Calculated properties

Co3Fe5 [R-3m]; r²SCAN; ħω_p: 6.09 eV; r.m.s. Fermi speed: 8.43 ×10⁵ m/s; λ × ρ0: 12.7 ×10⁻¹⁶ Ω m²; minimum plasma energy ħω_p: 6.01 eV; ωp,max: 6.27 eV; ρ × λ (best axis): 11.6 ×10⁻¹⁶ Ω m²
RhCa4Ge [C2/c]; r²SCAN; ħω_p: 2.18 eV; r.m.s. Fermi speed: 3.24 ×10⁵ m/s; λ × ρ0: 36.4 ×10⁻¹⁶ Ω m²; minimum plasma energy ħω_p: 1.79 eV; ωp,max: 2.70 eV; ρ × λ (best axis): 26.6 ×10⁻¹⁶ Ω m²
La6Si2Te3Se [C2/m]; r2SCAN+rVV10; ħω_p: 3.06 eV; r.m.s. Fermi speed: 5.45 ×10⁵ m/s; λ × ρ0: 29.5 ×10⁻¹⁶ Ω m²; minimum plasma energy ħω_p: 2.77 eV; ωp,max: 3.28 eV; ρ × λ (best axis): 26.4 ×10⁻¹⁶ Ω m²
Mg6Pt2Sn [Immm]; r²SCAN; ħω_p: 3.57 eV; r.m.s. Fermi speed: 5.17 ×10⁵ m/s; λ × ρ0: 21.6 ×10⁻¹⁶ Ω m²; minimum plasma energy ħω_p: 3.43 eV; ωp,max: 3.66 eV; ρ × λ (best axis): 20.9 ×10⁻¹⁶ Ω m²
Ag4Pt3 [C2/m]; r²SCAN; ħω_p: 5.36 eV; r.m.s. Fermi speed: 6.60 ×10⁵ m/s; λ × ρ0: 12.3 ×10⁻¹⁶ Ω m²; minimum plasma energy ħω_p: 4.25 eV; ωp,max: 6.44 eV; ρ × λ (best axis): 8.76 ×10⁻¹⁶ Ω m²
SrAgIn2 [R-3m]; r²SCAN; ħω_p: 4.53 eV; r.m.s. Fermi speed: 7.69 ×10⁵ m/s; λ × ρ0: 20.6 ×10⁻¹⁶ Ω m²; minimum plasma energy ħω_p: 2.60 eV; ωp,max: 5.23 eV; ρ × λ (best axis): 16.3 ×10⁻¹⁶ Ω m²
Zn6AuRh5 [Immm]; r²SCAN; ħω_p: 5.22 eV; r.m.s. Fermi speed: 6.06 ×10⁵ m/s; λ × ρ0: 12.2 ×10⁻¹⁶ Ω m²; minimum plasma energy ħω_p: 4.80 eV; ωp,max: 5.67 eV; ρ × λ (best axis): 10.8 ×10⁻¹⁶ Ω m²
Y2Fe2Rh2IrB4 [Fmmm]; r²SCAN; ħω_p: 2.58 eV; r.m.s. Fermi speed: 2.88 ×10⁵ m/s; λ × ρ0: 23.2 ×10⁻¹⁶ Ω m²; minimum plasma energy ħω_p: 2.35 eV; ωp,max: 2.89 eV; ρ × λ (best axis): 20.2 ×10⁻¹⁶ Ω m²